Calculated properties

Formula & Symmetry & Case & Method & Remark & Result \\
\hline
dissociation of adsorbed HI into adsorbed H and I on Mo(110) with 12.5 preadsorbed CO per nm² & - & cell cross-section 1.12 nm^2 & optB88-vdW//rev-vdW-DF2 & not checked against measurements & reaction energy with each species adsorbed separately -0.83 eV \\
amorphous 2:2:1 indium-gallium-zinc oxide & - & O atom (neighbours Ga at 1.94 Å (which has 5 O), In at 2.05 Å (4 O), In at 2.17 Å (6 O), In at 2.34 Å (6 O)), pristine, quenched model 7, 1 eV broadening, energies calibrated against the measured ZnO peak & LAK with a full core hole on r2SCAN geometries & not checked against measurements; a learned potential made the glass & oxygen K-edge photoabsorption cross section at peak 1 of 2 0.73 Mb; O K-edge XAS intensity at the top of peak 2 of 2 (as a cross section) 0.90 Mb \\
reaction Al(CH3)ClI* → AlClI* + CH3* on Al/Cu-terminated θ-CuAl2(101) & - & - & RPBE//rev-vdW-DF2 & this method puts whole depositions too far uphill & reaction energy with each species adsorbed separately 0.16 eV \\
amorphous oxide of In and Zn in the atomic ratio 1:3 & - & O atom (bonded to 1 In and 4 Zn; 3.11 Å from the defect) at an O vacancy with one H 3.9 Å away (charge -1; as H on metal; the missing O was bonded to 1 In and 3 Zn; the metals nearest to the vacant site are Zn at 1.5 Å, Zn at 1.7 Å, Zn at 1.8 Å, Zn at 2.6 Å and Zn at 2.9 Å) & r2SCAN & such values missed their lab check; a learned potential made the glass; metals trap two of the electrons, and in HSE06 such forms are almost never as stable as charge +1 & oxygen-17 quadrupolar coupling C_Q 2.10 MHz; electric-field-gradient (EFG) asymmetry η 0.62 \\
Al-substituted ZnTe (F-43m, Zn-site dopant fraction 6.25%, dopant concentration 1.1×10²¹ cm⁻³) & - & periodically repeated neutral impurity, at the pure host's r2SCAN+rVV10 lattice constants, SOC not included & TASK on r2SCAN geometries & the same calculation in HSE06 missed its lab check; the sampled k-points may miss some valleys & Fermi level position with respect to the valence band edge (EF − Ev) 3.162 eV; increase in the optical gap ΔEg,opt 0.635 eV; electron optical mass 0.304 m0; unscreened plasma frequency 2.24 eV \\
amorphous 10:1:1 indium-gallium-zinc oxide & - & In atom (bonded to 5 O at 2.07 to 2.27 Å), pristine, quenched model 5 & HSE06 on r2SCAN geometries & such values missed their lab check, which had only other elements; a learned potential made the glass & ¹¹⁵In NQCC (C_Q) 211 MHz \\
the reaction CH3OH* → CH2OH* + H* on Ir(111) precovered with 1.9 (EtCp) per nm² & - & 1.61 nm² cell & RPBE//rev-vdW-DF2 & any barrier to entering the layer is left out & TS energy vs. gas-phase reactant 1.02 eV \\
C & No. 227 & substitutional Ti on the C site at the Lomer dislocation core, Burgers vector 1/2⟨110⟩, line along ⟨110⟩, glide plane (001), core structure: 5/7 ring, one defect per 10.1 Å of line & HSE06 on r2SCAN geometries & the same calculation in r2SCAN missed its lab check in Si; the crystal between the cell's cores is strongly sheared & defect–dislocation interaction energy at defect charge q = 0, with attraction counted as positive 7.02 eV; defect–dislocation interaction energy at defect charge q = -1, with attraction counted as positive 8.25 eV \\
a free-standing (100) film of 3 cation layers cut from polar orthorhombic (Pca21) Hf0.5Zr0.5O2 & - & polar axis c, Hf and Zr in alternate planes, bare & r2SCAN+rVV10 & not checked against measurements; it may have no barrier to the lower form; only metastable & layer-averaged cation Bader charge (cation layer 1, numbered from the positive face of the polarisation) 2.59 e; layer-averaged cation Bader charge (cation layer 2, numbered from the positive face of the polarisation) 2.66 e; layer-averaged cation Bader charge (cation layer 3, numbered from the positive face of the polarisation) 2.55 e \\
otherwise clean GaSb(110) & - & reaction PH3(g) + Cl* → PH2* + HCl(g) (exchange with a surface group; the molecule's H atom bonds to the surface group's Cl atom, and the rest of the molecule stays on the surface) at a surface Ga atom, a neighbouring Sb bears H, 1.58 nm² cell & r2SCAN+rVV10 & the saddle may be that of another motion & QTAIM (Bader) charge of the reacting Ga atom at the transition state 0.44 e; QTAIM (Bader) charge of the reacting Cl atom at the transition state -0.36 e; QTAIM (Bader) charge of the reacting P atom at the transition state 0.70 e; QTAIM (Bader) charge of the reacting H atom at the transition state 0.34 e \\
the reaction Co(tmeda)Cl2* → Co(CH3N(CH3)CH2CHN(CH3)CH3)Cl2* + H* on Co(0001) & - & tmeda: tetramethylethylenediamine & harmonic transition-state theory on optB88-vdW//rev-vdW-DF2 & the same calculation in rev-vdW-DF2 missed its lab check on barriers; the barrier may be far too high, as the path may not begin at the reactant's lowest pose; it probably has a faster way to split; further bonds break past the saddle & log₁₀(k_−1/s⁻¹), reverse step, per site with θ = 1 for each reacting adsorbate, T = 300 °C -3.7; log10 γ at 300 °C, γ = reaction probability per gas-surface collision -3.1 \\
α-Al2O3 & R-3c & Ca on Al's site next to Zr on Al's site, charge -1, spin 1/2, about C3 symmetry, nucleus: O with 4 Al at 1.86 to 1.98 Å, 3.42 Å from the atom with the most spin, mean of 3 alike & r2SCAN on HSE06 geometries & - & ¹⁷O NQCC 2.15 MHz; net spin within the atom's Voronoi cell 0.012 electrons \\
interstitial H in amorphous In-Ga-Mg oxide (In:Ga:Mg = 1:1:1) & - & charge -1, with H bonded to In at 1.86 Å, In at 2.29 Å, and 2.43 Å from the nearest O & r2SCAN & a learned potential made the glass; this method's wavenumbers just missed their lab check & ω_max of H (harmonic) 1395 cm⁻¹; net charge on H by Bader partitioning -0.49 e \\
the gas-phase protolysis HfFI3 + HF → HfF2I2 + HI & - & - & ωB97X-D3(BJ) & - & ΔSr(T = 298 K, P = 1 bar) 14.1 J/(mol K); ΔZPE of reaction -6.6 kJ mol⁻¹ \\
polar orthorhombic (Pca21) Hf0.25Zr0.75O2 with Si on 3.12% of the cation sites & - & σ = 0, single SQS configuration, Zr24Hf7SiO64 & HSE06 & not checked against measurements & a-axis length 5.282 Å; b 5.038 Å; c lattice parameter 5.065 Å \\
α-cristobalite SiO2(101) with a single-silanol density of 4.9 nm⁻² & - & band of the Si-O stretch of OH bonded to Si (mixed with the motion of the slab's own bonds; one mode per cell) at the reacting site before the step O-HfBr3* + H2S → O-HfBr2(SH)* + HBr (earlier: HfBr4 binds at O-H and loses Br as HBr), supercell cross-section 1.6 nm² & r2SCAN+rVV10 & such values missed their lab check in r2SCAN+rVV10 & harmonic vibrational wavenumber ν̃ 962 cm⁻¹; harmonic frequency of the deuterated isotopologue (D replacing H) 942 cm⁻¹ \\
gaseous ZnC7H14O2 in the saturated vapor over solid Zn4(C5H9O2)4(Et)4 (C5H9O2 has SMILES [O-]CC1CCCO1) & - & molecular solid, space group: I41/a, formula units per primitive cell: 2 & r2SCAN+rVV10//rev-vdW-DF2 & the same calculation in rev-vdW-DF2 missed its lab check on differences between like compounds; melting and decomposition are ignored & equilibrium mole fraction at the temperature corresponding to a vapor pressure of 1 mmHg 0.65 \\
zinc-blende GaAs & - & Zn_{Ga}–Se_{As} pair, charge 0, atom: Se with 3 Ga at 2.52 to 2.53 Å and 1 Zn at 2.58 Å, part of the defect & HSE06 ΔSCF on r2SCAN geometries & such values missed their lab check, which had only other elements; one k-point can split like atoms by about 0.3 eV & Se 3d core-level shift with respect to Se_As in the +1 charge state -0.41 eV \\
amorphous 4:1:1 indium-gallium-zinc oxide & - & O atom (bonded to 3 In and 1 Ga; 3.22 Å from the defect) at an O vacancy (charge +2; the missing O was bonded to 4 In; nearest metals In at 2.2 Å, In at 2.5 Å, In at 2.5 Å, In at 2.6 Å and In at 3.1 Å) & r2SCAN & not checked against measurements; a learned potential made the glass; without the cell's charged background, about 0.2 eV higher per unit of positive charge; with the core hole its sign may differ & O 1s BE shift (initial state only) vs. mean O BE of the defect-free film 0.55 eV; change in the atom's initial-state O 1s binding energy on introducing the defect 0.15 eV \\
hydroxylated monoclinic HfO2(001), with 7.6 bridging OH per nm² & - & Hf atom (bonded to 3 N and 2 C, and to 2 O of the surface) of intact adsorbed HfCp(NMe2)3, coverage 0.95 per nm² & r2SCAN+rVV10 & partly dissociated, with a bond stretched by over 18%; at best metastable, as a reacted form is lower & height z (z = 0 at the top heavy atom of the adsorbate-free surface) 1.8 Å \\
WF5(H2O)⁻ (aq) & - & triplet state, octahedral geometry & B3LYP-D4/C-PCM with no outer waters & - & minimum bond length r_min(W–F) 1.962 Å; length of the longest tungsten–fluorine bond 2.003 Å; W–O distance to the aqua ligand 2.199 Å \\
amorphous 1:3:6 indium-gallium-zinc oxide & - & O atom (bonded to 1 In, 1 Ga and 2 Zn; 2.97 Å from the defect) at an O vacancy with one H 2.3 Å away (charge -1; as H on metal; the missing O was bonded to 1 Ga and 3 Zn; the metals nearest to the vacant site are Ga at 1.5 Å, Zn at 1.7 Å, Zn at 1.7 Å, Zn at 2.6 Å and In at 3.4 Å) & LAK on r2SCAN geometries & such values missed their lab check; a learned potential made the glass; metals trap two of the electrons, and in HSE06 such forms are almost never as stable as charge +1 & oxygen-17 quadrupolar coupling C_Q -3.19 MHz \\
H-saturated Si(111) (one H per top Si) after 7.8 nm⁻² of exchange, Cl replacing H & - & one impact of a neutral 25 eV Ar atom, normal-incidence trajectory, lateral offset 1.72 Å from Cl (2.1 Å above top) and 1.72 Å from Si (at top), T = 0 K & r2SCAN+rVV10 on r2SCAN geometries & not checked against measurements; one trajectory, not a mean & lasting energy change of the relaxed slab holding the Ar and whatever left it, at rest, relative to the untouched slab and the free projectile 6.44 eV \\
a-InGaZnO4 model prepared by cooling at 3 K/ps & - & O atom (neighbours Ga at 1.85 Å (which has 4 O), In at 2.06 Å (5 O), In at 2.26 Å (5 O); 3.21 Å from the defect) at an O vacancy (charge 0; the missing O was bonded to 3 In and 1 Zn; nearest metals Zn at 1.7 Å, In at 1.8 Å, In at 2.6 Å, In at 3.1 Å and In at 3.3 Å) & LAK with a full core hole on r2SCAN geometries & such values missed their lab check; a learned potential made the glass & O K-edge absorption onset shift relative to the same atom without the defect -0.76 eV; change in oxygen K-edge X-ray absorption centroid energy from that of the same atom without the defect -0.06 eV \\
bulk solid phase of Ga2O3 & C2/m & etch reaction 1/2 Ga2O3(s) + 3 Hdmae(g) → Ga(dmae)3(g) + 1.5 H2O(g) (dmae = 2-dimethylaminoethoxide) & r2SCAN+rVV10 & - & overall reaction energy, normalized per atom removed 0.42 eV \\
the reaction Sc(N(CH3)2)3* → Sc(N(CH3)2)2* + N(CH3)2* on Al/Sc-terminated Al3Sc(111) precovered with 10.3 H per nm² & - & 2.03 nm² cell & harmonic transition-state theory on r2SCAN+rVV10//rev-vdW-DF2 & the same calculation in rev-vdW-DF2 missed its lab check on clean surfaces' barriers; the surface itself rearranges; may be too fast, as any rise to the separated fragments isn't counted & log10(kf/s⁻¹) at 200 °C 1.7; log10(kf/s⁻¹) at 300 °C 3.5; log10(kf/s⁻¹) at 400 °C 4.8 \\
In2O3 (amorphous) & - & O atom (bonded to 4 In at 2.12 to 2.40 Å), pristine, quenched model 7 & HSE06 on r2SCAN geometries & such values missed their lab check; a learned potential made the glass & oxygen-17 quadrupolar coupling C_Q 3.60 MHz \\
polar orthorhombic (Pca21) HfO2 with Ca on 6.25% of the cation sites and compensating vacancies on 3.12% of the O sites & - & (001) film at 0% biaxial strain, one quasi-random Hf30Ca2O62 cell, uniform polarization reversal through the tetragonal structure & r2SCAN+rVV10 & this method missed its lab check; the tetragonal structure is distorted; real films switch at far lower fields & intrinsic coercive field for forward switching, from the steepest slope of the energy path 16.1 MV/cm; theoretical intrinsic coercivity from the steepest slope of the polarization-reversal path, backward 10.2 MV/cm \\
N-doped tetragonal (P42/nmc) Hf0.5Zr0.5O2 with N on 3.12% of anion sites and charge-compensating O vacancies on 1.56% of O sites & - & in-plane lattice fixed to the polar phase's (111) plane at -2% biaxial strain, most stable orientation of this phase, one Hf16Zr16O61N2 special quasirandom structure & r2SCAN+rVV10 & not checked against measurements & minimum pseudocubic lattice parameter 5.068 Å; intermediate axis length of the pseudocubic unit cell 5.079 Å; longest pseudocubic lattice parameter 5.149 Å \\
bare AlN(10-10) & - & reaction B(C2H5)3(g) → B(C2H5)2* + C2H5* (dissociative adsorption; B(C2H5)2 goes to the N atom and C2H5 to the Al atom) at two bonded surface atoms (bare Al and bare N), slab area 1.23 nm² per cell & r2SCAN+rVV10 & not checked against measurements & energy change on reactant adsorption (adsorbed minus separated) -2.10 eV; reaction energy ΔEr with respect to the isolated reactants -2.47 eV \\
H2 on NiSi(111), Ni/Si-terminated, precovered with EtCp at 1.9 nm⁻² & - & cell cross-section 1.54 nm^2 & optB88-vdW//rev-vdW-DF2 & the same calculation in rev-vdW-DF2 missed its lab check on clean surfaces & E_ads (negative if bound) -0.12 eV \\
rock salt AlN with Be on 4.17% of the cation sites and Zr on 4.17% of the cation sites & - & stress-free, one quasi-random Al44Be2Zr2N48 cell & r2SCAN+rVV10 & - & mean Bader charge on Al atoms 2.54 e; mean Bader charge on Zr atoms 2.38 e; mean Bader charge on Be atoms 1.74 e; mean Bader charge on N atoms -2.50 e \\